r2SCAN+U+rVV10 run on MnH2I4 in P-1 finished: electron density of states mass = 4.9 m_e, effective density of conduction states at 300 K = 2.7e+20 per cm³, distance to the next conduction band of its spin = 0.07 eV, hole mass = 1.1 m_e, hole density of states mass = 4.7 m_e, effective density of valence states at 300 K = 2.6e+20 per cm³
r²SCAN run on monoclinic Mo1 Nd1 O8 Re1 in P21/c finished: electron density of states mass = 3.6 m_e, effective density of conduction states at 300 K = 1.7e+20 per cm³, distance to the next conduction band = 0.00 eV, hole density of states mass = 24 m_e, effective density of valence states at 300 K = 3e+21 per cm³, distance to the next valence band = 0.00 eV
r²SCAN run on La3Sb5O12 in I-43m finished: electron density of states mass = 11 m_e, effective density of conduction states at 300 K = 9.4e+20 per cm³, distance to the next conduction band = 0.00 eV, hole mass = 5.5 m_e, hole density of states mass = 10 m_e, effective density of valence states at 300 K = 8.5e+20 per cm³
r2SCAN+rVV10 run on monoclinic Al1 Ga1 In2 Se6 in C2/c finished: electron density of states mass = 0.30 m_e, effective density of conduction states at 300 K = 4e+18 per cm³, distance to the next conduction band = 0.00 eV, hole mass = 1.4 m_e, hole density of states mass = 2.0 m_e, effective density of valence states at 300 K = 7.2e+19 per cm³
r2SCAN+rVV10 run on orthorhombic As1 Ba1 in Immm finished: electron density of states mass = 0.75 m_e, effective density of conduction states at 300 K = 1.6e+19 per cm³, distance to the next conduction band = 0.71 eV, hole mass = 0.54 m_e, hole density of states mass = 0.53 m_e, effective density of valence states at 300 K = 9.6e+18 per cm³
r²SCAN run on Rb2TlNpF8 in I-4m2 finished: electron density of states mass = 12 m_e, effective density of conduction states at 300 K = 1e+21 per cm³, distance to the next conduction band of its spin = 0.35 eV, distance to the conduction bottom of the other spin = 1.36 eV, hole mass = 10 m_e, hole density of states mass = 7.1 m_e
r²SCAN run on rhombohedral N8 Pu1 Sr4 Th3 in R-3m finished: electron density of states mass = 6.3 m_e, effective density of conduction states at 300 K = 4e+20 per cm³, distance to the next conduction band of its spin = 0.00 eV, distance to the conduction bottom of the other spin = 0.06 eV, hole mass = 0.63 m_e, hole density of states mass = 0.52 m_e
r²SCAN run on tetragonal Ag2 O5 S2 Sc2 Sr3 in I4/mmm finished: electron density of states mass = 0.55 m_e, effective density of conduction states at 300 K = 1e+19 per cm³, distance to the next conduction band = 1.98 eV, hole mass = 1.3 m_e, hole density of states mass = 3.8 m_e, effective density of valence states at 300 K = 1.8e+20 per cm³